Computed values

Q: What does r2SCAN+rVV10 give for the removal of one surface atom as CF(g) on initially bare diamond(100), with symmetric dimers (2×1), after adsorbing 11.9 HF per nm² (1.01 nm² surface cell) (remark: not checked against measurements; an upper bound; r2SCAN+rVV10's magnetism here may be an artefact)?
A: The removal energy at the easiest site found, with any ligands taken from the surface is 9.06 eV.

Task: estimate the harmonic transition-state theory on r2SCAN+rVV10//rev-vdW-DF2 result for CHNH2* → CNH2* + H* on the Si-terminated Mo5Si3(110) surface (remark: the same calculation in rev-vdW-DF2 missed its lab check on barriers).
Answer: log10 kf(200 °C) in s⁻¹ 7.9, log10 kf(300 °C) in s⁻¹ 9.0, log10 kf(400 °C) in s⁻¹ 9.8 and 300 °C reverse rate constant per site at unit coverages, log10(k/s⁻¹) 3.5

Q: What does HSE06 hybrid DFT give for a substitutional Ti impurity at the Mg site adjacent to a substitutional F impurity at the O site in rock-salt MgO (charge 0, spin 3/2, about Cs symmetry, nucleus: Mg with 5 O at 2.03 to 2.13 Å, 2.93 Å from the atom with the most spin, mean of 2 alike)?
A: The magnesium-25 quadrupole coupling constant eQV_zz/h is 4.92 MHz, the quadrupolar asymmetry parameter ηQ is 0.18, the spin density integrated over the atom's Voronoi cell is 0.090 electrons, the s-projected spin magnetization within the atom's PAW sphere is 0.010 electrons, the p-orbital spin population in the atom's PAW sphere is 0.009 electrons and the Nd↑ − Nd↓ in the atom's PAW sphere is 0.004 electrons.

Task: estimate the DFT (PBEsol) result for an ordered alloy with Si substituting for 1 of 8 N atoms in TiN (space group Fm-3m, #225) (neutral Ti8N7Si cell of symmetry Fm-3m).
Answer: mean a-axis lattice parameter in terms of the host cell 4.319 angstrom